crystal, symmetry, method, remark, conduction-band effective mass [mₑ]
LiYRhBi, "F-43m, no. 216", TM, -, 0.92
Sr2ScBiO6, "R-3, no. 148", HSE06, -, 0.61
MgAl2GeN4, I-42m, PBEsol, -, 0.32
ordered SrI0.5Br1.5, "P-4m2, no. 115", HSE06, -, 0.31
ScAlSb2S6, "R3m, no. 160", r²SCAN+D3(BJ), -, 0.59
RbKAuAs, P21/m, MS2, -, 0.33
BaCaBiTaO6, Cm, r²SCAN, -, 0.73
CaLu2SnO6, "R3, no. 146", MGGAC, -, 0.42
Tl2H2IBr3, Fmm2, PBEsol, -, 0.27
BiSbSiO5, "Cm, no. 8", HLE17, -, 0.48
InGa2B2As5, "Imm2, no. 44", LDA, -, 0.22
Sr4SbBiO, "I4mm, no. 107", r²SCAN, -, 0.24
HgGa2S2Se2, "C2, no. 5", PBEsol, -, 0.14
Li3HF2, "C2/c, no. 15", PBEsol, doubtful, 1.02
Rb2NbO3F, "I4mm, no. 107", r²SCAN, doubtful, 0.46
Ag2HgSiS3Te, "Cm, no. 8", mBEEF, -, 0.18
ordered Sc0.25In0.25Al0.5N, "R-3m, no. 166", PBEsol, -, 0.47
Be3Hg3S4Se2, "P3m1, no. 156", HSE06, -, 0.13
BiScSeTe2, R-3m, HSE06, -, 0.18
Cs2Cd2SnTe4, "C2/m, no. 12", LDA, -, 0.30
ordered Cd0.5Mg0.5S0.5Se0.5, "Cm, no. 8", TM, -, 0.19
BeCd2Hg3Te6, "P3m1, no. 156", TASK, -, 0.07
MgVI3Br, "C2/m, no. 12", HSE06+D3(BJ), doubtful, 0.50
ordered Sc0.4Ga0.4Al0.2N, "R3m, no. 160", PBEsol, -, 0.24
Sc3GaAl2N6, "P3m1, no. 156", r²SCAN, -, 1.14
CsFeF6, "R-3m, no. 166", LDA+U, -, 3.21
Na2ScSbTe4, P2/m, PBEsol, -, 0.17
AgBi3O6, "P2/m, no. 10", HSE03, -, 1.00
SrBiS2Cl, C2/m, WC, -, 0.34
Sn3PtS3Se5, "P3m1, no. 156", r²SCAN, -, 0.50
calcium indium sulfide, "Cccm, no. 66", r²SCAN, -, 0.29
BaLu2S4, "Fd-3m, no. 227", PBEsol, -, 0.50